Calculated properties

## HfTe3 [C2/m]
r²SCAN results
minimum plasma frequency over all directions: 1.06 eV
maximum plasma frequency over all directions: 5.84 eV
rms group velocity of electrons at the Fermi energy: 7.15 10⁵ m/s
resistivity × mean free path (ρλ): 30.1 10⁻¹⁶ Ω m²
ρ × λ (best axis): 14.2 10⁻¹⁶ Ω m²
product of bulk resistivity and mean free path along the least favourable axis: 211.8 10⁻¹⁶ Ω m²

## D022 Al3Ta
r²SCAN results
minimum plasma frequency over all directions: 1.78 eV
maximum plasma frequency over all directions: 1.78 eV
rms group velocity of electrons at the Fermi energy: 3.27 10⁵ m/s
resistivity × mean free path (ρλ): 60.5 10⁻¹⁶ Ω m²
ρ × λ (best axis): 54.8 10⁻¹⁶ Ω m²
product of bulk resistivity and mean free path along the least favourable axis: 63.8 10⁻¹⁶ Ω m²